First-principles data

## ZrO2 in P21/c, W migration by the interstitial mechanism, monoclinic, charge +2
DFT (r2SCAN) results
energy barrier for migration along [1 0 1]: 3.08 eV
upper-bound migration barrier for 3D percolation: 3.19 eV

## cadmium(II) telluride (CdTe), Cd-vacancy-assisted migration of Cd-site Al, singly negative
RPA+ on r²SCAN's orbitals results
remark: this method missed its lab check
migration energy for three-dimensional diffusion: 1.74 eV

## orthorhombic perovskite YGaO₃, vacancy-mediated Y self-diffusion, ion charge: 3, path: the easiest
HSE06 on a learned potential's paths results
diffusion barrier: 3.33 eV

## Föppl-structure dilithium peroxide, Li interstitial migration, ion charge: 1, path: the easiest
r²SCAN on a learned potential's paths results
diffusion barrier: 0.42 eV

## lanthanum(III) oxide (La₂O₃), O-vacancy-assisted migration of O-site S, hexagonal, net charge 0
RPA+ on r²SCAN's orbitals results
remark: At the highest saddle the closed shell isn't the lowest electronic state; In r2SCAN a state with 2 unpaired electrons is lower at the lowest form or the saddle, and no path was calculated in it; r2SCAN's gap at that k-point is only 0.32 eV in one structure, and the RPA is unsure at small gaps; this method missed its lab check
Em in the (0 0 1) plane: 3.40 eV

## Si2N2O, H migration by the interstitial mechanism, orthorhombic, charge +1
hybrid DFT (HSE06) results
remark: this method missed its lab check
migration energy barrier in the [0 0 1] direction: 1.59 eV

## hafnium dioxide (HfO₂) in P2₁/c, Hf-vacancy-assisted migration of Hf-site W, monoclinic, doubly negative
DFT (r2SCAN) results
remark: The r2SCAN search in the smaller supercell gave a path whose top lies 0.2 eV above this path's highest saddle in that same cell
energy barrier for migration along [0 0 1]: 3.30 eV
maximum saddle-point energy of jumps in which the solute moves: 3.30 eV
upper limit of the migration energy within the (1 0 0) plane: 3.98 eV
upper-bound migration barrier for 3D percolation: 4.78 eV

## calcium difluoride (CaF₂) in Fm-3m, Ge interstitial migration, fluorite-type, doubly positive
hybrid DFT (HSE06) results
remark: r2SCAN's barrier changed by -0.34 eV from the smaller supercell to the larger, so it may not be converged in the cell's size
migration barrier in all three dimensions: 1.93 eV

## HgCd₃Te₄ in P-43m, vacancy-mediated Cd self-diffusion, ion charge: 2, path: the easiest
r²SCAN+rVV10 on a learned potential's paths results
diffusion barrier: 1.02 eV

## dicopper oxide (Cu₂O), Ni interstitial migration, cuprite, singly positive, unpaired electrons: 1
DFT (r2SCAN) results
remark: this method missed its lab check
migration energy for three-dimensional diffusion: 0.57 eV

## magnesia (MgO), Pd interstitial migration, net charge 0
hybrid DFT (HSE06) results
migration barrier in all three dimensions: 0.34 eV

## Ruddlesden–Popper SRO327 in Ccce, vacancy-mediated O self-diffusion, path: the easiest
r²SCAN on a learned potential's paths results
diffusion barrier: 1.84 eV